- wurtzite AlN in P6₃mc, H-Ca pair (Hᵢ–Ca_Al), charge -1, spin 1/2, about Cs symmetry, nucleus: H with 3 Al at 2.00 to 2.10 Å, 4 N at 2.13 to 2.29 Å and 1 Ca at 2.27 Å, part of the defect and with the most spin: r2SCAN on HSE06 geometries (remark: this charge is never the stable one) A_iso(¹H) 1062 MHz, ¹H dipolar hyperfine coupling T (A∥ = a_iso + 2T) 2.58 MHz, Voronoi spin population of the atom 0.485 electrons
- cubic O₃Y₂, H-Ge pair (Hᵢ–Ge_Y), charge +1, spin 1/2, on the Y site with 6 O at a mean 2.28 Å, about C1 symmetry, nucleus: H with 1 O at 0.98 Å and 2 Y at 2.58 to 2.73 Å, part of the defect, 2.11 Å from the atom with the most spin: r2SCAN on HSE06 geometries (remark: this charge is never the stable one) A_iso(¹H) -17.3 MHz, ¹H dipolar hyperfine coupling T (A∥ = a_iso + 2T) 24.3 MHz, Voronoi spin population of the atom 0.153 electrons